DFT results

Formula, Space group, System, Theory, Lowest zone-centre optic mode frequency (negative when imaginary) [cm-1]
rhombohedral HfAl2CaO6, No. 155, -, MACE-MPA-0 (machine-learned potential), -208.4
tetragonal Al2PAs, No. 115, under +5.4% shear between [100] and [001], GFN1-xTB (tight binding), 85.75
trigonal Al3As2Sb, No. 156, under uniaxial strain of -0.75% in the [0001] direction, PBEsol, 49.50
wurtzite ZnTe, P63mc, -, PBE, 41.75
monoclinic GaIn3NAs3, No. 6, -, LDA, 42.35
WMo2, P-3m1, +2.4% biaxial strain in the (0001) plane, r2SCAN, 166.8
orthorhombic Sn2GeSi5, No. 35, -, GFN1-xTB (tight binding), 50.92
hexagonal SiC, No. 194, under uniaxial strain of +1% in the [11-20] direction, LDA, 164.8